{"compound": "tetragonal Al3BN2P2", "space_group": "P-4m2", "method": "DFT-PBEsol", "remark": "doubtful: the gap is so narrow that the bands may be inverted", "CBM effective mass [m_e]": 0.37}
{"compound": "monoclinic SrCuYSe3", "space_group": "P2_1/m", "method": "DFT-PBEsol", "CBM effective mass [m_e]": 0.45}
{"compound": "Ba2AuP", "space_group": "R3m", "method": "DFT-r2SCAN", "CBM effective mass [m_e]": 0.44}
{"compound": "rhombohedral CaIn2SnO6", "space_group": "R3", "method": "MS-PBEl", "CBM effective mass [m_e]": 0.25}
{"compound": "monoclinic ScClBr2", "space_group": "C2/m", "method": "rVV10", "remark": "doubtful", "CBM effective mass [m_e]": 1.49}
{"compound": "tetragonal Ba3SiSe5", "space_group": "I4/mcm", "method": "r²SCAN+D3(BJ)", "CBM effective mass [m_e]": 0.51}
{"compound": "double perovskite Ba2MgTeO6", "method": "DFT-r2SCAN", "CBM effective mass [m_e]": 0.37}
{"compound": "K3RbCdAs2", "space_group": "R3m", "method": "r²SCAN+D3(BJ)-ATM", "CBM effective mass [m_e]": 0.26}
{"compound": "tetragonal CsSnCl3", "space_group": "I4/mcm", "method": "DFT-r2SCAN", "CBM effective mass [m_e]": 0.21}
{"compound": "beta-SrCN2", "system": "at 4 gigapascals", "method": "rev-vdW-DF2", "CBM effective mass [m_e]": 0.58}
{"compound": "rhombohedral AuGaS2", "space_group": "R-3m", "method": "DFT-PBEsol", "CBM effective mass [m_e]": 0.24}
{"compound": "MoZnInF6", "space_group": "P312", "method": "DFT-r2SCAN", "remark": "doubtful", "CBM effective mass [m_e]": 0.95}
{"compound": "trigonal Hg3Zn5S5Se3", "space_group": "P3m1", "method": "DFT-HSE06", "CBM effective mass [m_e]": 0.12}
{"compound": "orthorhombic LuTiNO2", "space_group": "I2_12_12_1", "method": "DFT-r2SCAN", "CBM effective mass [m_e]": 0.77}
{"compound": "tetragonal NaAg3Br3I", "space_group": "P4/mmm", "method": "DFT-PBEsol", "CBM effective mass [m_e]": 0.19}
{"compound": "tetragonal AgGaSnO4", "space_group": "I-4", "method": "rVV10", "remark": "doubtful: the gap is so narrow that the bands may be inverted", "CBM effective mass [m_e]": 0.25}